crystal, symmetry, system, theory, remark, formation energy E_f [eV]
CaMo6Te6, P-6, "neutral antisite Ca on the Mo sublattice (site 1 of 2), 26-atom supercell, referenced to the pure elements", DFT (r2SCAN), -, 0.24
Ti3Co4Cu, R-3m, "neutral antisite Cu on the Ti sublattice (8-fold site), 32-atom supercell, referenced to the pure elements", mBEEF, doubtful: it includes the strain energy of another functional's geometry, 1.05
La2Co2Si, R-3m, "neutral La vacancy, 35-atom cell, from the pure elements", PET-OMAD-S (machine-learned potential), doubtful: it relaxed to a cell whose proportions differ from the given one's by over 8%, 2.51
RuAgCuO4, Imma, "neutral antisite Ag on the Ru sublattice, 28-atom supercell, referenced to the pure elements", DFT (PBEsol), doubtful, 2.15